Calculated properties

Ga2CrTeO8 [Cmmm], +1.2% biaxial strain in the (001) plane by r2SCAN => magnetization M 0.17 Bohr magnetons per atom
monoclinic CaGe2O5, under 4 GPa pressure by MVS => theoretical band gap 4.08 eV